Simulation summary

When In-Ga-Zn-O in the amorphous phase, cation composition In:Ga:Zn = 1:4:1 is calculated with r²SCAN (remark: a learned potential made the glass; sensitive to soft modes), the ionic part of the static dielectric constant is 8.5.
We ran r²SCAN on In-Ga-Zn-O in the amorphous phase, cation composition In:Ga:Zn = 1:2:1 (remark: a learned potential made the glass; sensitive to soft modes) and found that its ionic part of the static dielectric constant is 8.7.